{"formula": "InGaZnO4 in the amorphous phase", "case": "O atom (bonded to 2 Ga and 2 Zn; 2.43 Å from the defect) at interstitial H (charge -1; as H on metal; nearest metals Zn at 1.7 Å, Ga at 1.8 Å, Zn at 2.7 Å, Ga at 2.9 Å and Zn at 3.0 Å)", "xc": "LAK on r²SCAN geometries", "remark": "such values missed their lab check; a learned potential made the glass; usually not the lowest form at this charge", "C_Q(¹⁷O) [MHz]": -3.43}